Formula	Symmetry	Functional	Remark	Formation energy [eV/atom]	expt.
Cd1 Hg4 Se1 Te4	No. 160	r2SCAN+D3(BJ)	-	-0.25	-
SrCuAs	P63/mmc	HSE06	-	-0.95	-
As4 B1 In4 Sb1	No. 160	PBEsol	-	0.11	-
ErPtBi	F-43m	SOGGA11	-	-1.10	-
As1 Cu3 S1 Se3	No. 160	PBEsol	-	-0.15	-
yttrium zirconium arsenide (YZrAs2)	No. 166	r2SCAN+SOC	-	-1.57	-
cubic ZrC	-	MS-B86bl	-	-0.93	formation enthalpy -47.7 kcal/mol, or -1.03 eV/atom (298 K)
tin silicide (SnSi2)	No. 141	PET-MAD-S 1.6 (machine-learned potential)	-	0.14	-
Mg-Ni-Pd-Al compound Mg2Ni3PdAl2	No. 107	r2SCAN	-	-0.51	-
strontium scandium bismuth oxide (Sr2ScBiO6)	No. 148	PBEsol	-	-2.52	-
Cd2HgZn3O6	P3m1	MS2	doubtful: it includes the strain energy of another functional's geometry	-1.06	-
K1 Na2 O4 Sb1	No. 121	PBEsol	-	-1.64	-
Rh-Ni-Zn compound RhNiZn2	No. 225	PBEsol	-	-0.34	-
Cd4BeS5	I-4m2	PBEsol	-	-0.68	-
scandium titanium tin nitride (Sc2TiSnN)	No. 123	r2SCAN	doubtful: a missing or small moment may come from starting with too little spin, or none	-1.18	-
Mo-Cu compound MoCu2	No. 166	PBEsol	-	0.27	-